Simulation summary

r2SCAN run on Ag4ZnF6 (P4/mnc) finished: mean Bader atomic volume of silver = 17.6 Å³, mean Bader atomic volume of zinc = 7.9 Å³, mean Bader atomic volume of fluorine = 12.3 Å³
r2SCAN run on Ba3BN3 (P4/mmm) finished: mean Bader atomic volume of barium = 26.6 Å³, mean Bader atomic volume of boron = 4.1 Å³, mean Bader atomic volume of nitrogen = 21.3 Å³
r2SCAN run on tetragonal Hf₂FePd (P4/mmm, tetragonal) finished: mean Bader atomic volume of hafnium = 14.4 Å³, mean Bader atomic volume of iron = 17.5 Å³, mean Bader atomic volume of palladium = 21.6 Å³
r2SCAN run on Ag5Zn (P-62m) finished: mean Bader atomic volume of silver = 17.3 Å³, mean Bader atomic volume of zinc = 13.9 Å³